Computed values

formula	case	method	result
Mg in place of one Si atom 5.6 Å below the Si-terminated ZrSi2(021) surface	axes c < a < b	rev-vdW-DF2	Δz of Mg from the topmost clean-surface atoms (positive outward) -5.82 angstrom; off-site displacement of Mg 0.63 angstrom; shortest Mg–Si distance 2.67 angstrom; shortest Mg–Zr distance 2.76 angstrom; atoms-in-molecules (AIM) charge of magnesium 1.35 e; maximum displacement of the host atoms 0.29 angstrom
substitutional Mg at the Ti site 1.1 Å below the Si/Ti-terminated Ti$_5$Si$_3$(0001) surface	-	rev-vdW-DF2	Δz of Mg from the topmost clean-surface atoms (positive outward) -0.99 angstrom; off-site displacement of Mg 0.14 angstrom; shortest Mg–Si distance 2.61 angstrom; shortest Mg–Ti distance 2.83 angstrom; atoms-in-molecules (AIM) charge of magnesium 1.48 e; maximum displacement of the host atoms 0.11 angstrom